First-principles data

We ran r2SCAN meta-GGA on a substitutionally disordered alloy of Hf0.25Ti0.75 in P6_3/mmc, no. 194 and found that its average Ti–Ti nearest-neighbor distance is 2.95 Å, its mean first-shell distance R for Ti–Hf pairs is 2.99 Å and its average Hf–Hf nearest-neighbor distance is 3.05 Å.
When the (111) Rh2CuGa surface in Fm-3m, no. 225 (a half-occupied layer of Rh termination above Cu and, on the other side, a half-occupied layer of Rh termination above Ga) is calculated with r2SCAN meta-GGA, the averaged surface energy E_surf is 2.32 J/m^2 and the mean direction-averaged surface stress (tensile positive) is 1.9 N/m.